Eu3InO (space group Pm-3m), (100) surface, sites: 1; RPA, on RPBE's structures; nitrogen adsorption energy in the random phase approximation -1.30 eV
Ag3CuGa20S32 (space group I-42m); HSE06; heat of formation -0.74 eV per atom
FeCo4Ga (space group C2/m), phosphorus interstitial; r2SCAN; relaxation volume Ω_rel of an interstitial phosphorus atom 17.6 Å3; change in total magnetic moment of the cell on adding one P atom -1.93 Bohr magnetons
BaGeTeO6 (space group P-6c2); r2SCAN; D_calc 5.46 g/cc; signed distance to the hull of all other phases (positive above) -58 meV per atom; E_coh 4.77 eV per atom
VCoP (space group Pnma); r2SCAN+rVV10; D_calc 6.91 g/cc; signed distance to the hull of all other phases (positive above) -154 meV per atom; E_coh 5.34 eV per atom; density of states at the Fermi level 0.08 per eV per atom
hexagonal RbMgF3 (space group P63/mmc); r2SCAN; compression modulus 65 GPa
Ca3Zn4Si4 (space group Immm); r2SCAN; heat of formation -0.45 eV per atom
C15 ScAl2 (space group Fd-3m), (211) surface; r2SCAN; E_surf 1.50 J/m²
Sc5Rh4Ag (space group P4/mmm); r2SCAN; D_calc 7.17 g/cc; signed distance to the hull of all other phases (positive above) 0 meV per atom; E_coh 5.39 eV per atom; density of states at the Fermi level 0.38 per eV per atom
Er2Rh3Ga5 (space group Ibam), (121) surface; r2SCAN; E_vac − E_F 3.37 eV
InSb3S6 (space group Cmc21); HSE06+D3; calculated direct band gap 2.02 eV; calculated energy gap including spin-orbit interaction 1.88 eV; D_calc 4.59 g/cc; signed distance to the hull of all other phases (positive above) 117 meV per atom
tricobalt boride (Co3B) (space group Pnma), (110) surface plane; r2SCAN; E_ads(O) from r2SCAN -1.19 eV; E_ads(N) from r2SCAN -1.22 eV; E_ads(N) − E_ads(O) (r2SCAN) -0.023 eV
SrSCl (space group Immm); an estimate of Ce³⁺'s light (r2SCAN+U ΔSCF and a learned potential's force constants, scaled to measurement); est. Ce(III) 5d-to-4f transition energy in emission 2.60 eV
Sc2MgHf (space group Pmm2); PBEsol; volume per atom 22.4 Å³/atom
In2Ti2O7 (space group C2/m); r2SCAN (on a learned potential's structures, which DFT didn't relax again where its forces were small, with any size correction from that potential's own relaxations); hydrogen interstitial migration energy along the most favorable pathway 0.455 eV
Rb2Se5 (space group P212121); r2SCAN+rVV10; D_calc 4.29 g/cc; signed distance to the hull of all other phases (positive above) -13 meV per atom; E_coh 2.88 eV per atom